RPBE predicts that HfTaZr₂Si₄ (hafnium tantalum zirconium silicide) (Pmmm, No. 47) (same cell size and shape as HfTaTi₂Si₄) has a calculated energy band gap of 0.0 eV.

DFT (r2SCAN) predicts that intermetallic Ag₃CuIn₈ (C222, No. 21) (ε_[100] = -0.8%, uniaxial) has a longest Cu bond length in the first coordination shell of 2.900 Å and a mean ε_trans of 0.282 %.

DFT (PBE) predicts that LiCs₂AsI₆ (P4/mmm, No. 123) ((001) biaxial strain, ε = +1%) has a density of states within about 0.2 eV of the Fermi energy of 0.379 states/eV per atom, an energy difference ΔE with respect to the unstrained lattice of 1.037 meV atom⁻¹ and an avg. in-plane stress (+ = tension) of 0.315 GPa.

DFT (PBE) gives CdZnS2 (P3m1) (+3% uniaxial strain along [11-20], other dimensions held) an average electron effective mass of 0.14 m_e.